HSE06@PBE predicts that a neutral S vacancy (site 2 of 3) in a sheet of Sn3SiS8 (24-atom cell) (remark: doubtful) has an ionization energy of 6.15 eV. RPBE gives a (001) slab of monoclinic Ag2CO3 (5.0 Å thin film) an ionization energy of 5.55 eV.